{"compound": "A15 Ta3Au", "space_group": "Pm-3n", "system": "Pt substituting for Au, 1 in 8", "method": "AM05", "density of states within about 0.4 eV of the Fermi energy [states/eV per atom]": 1.095}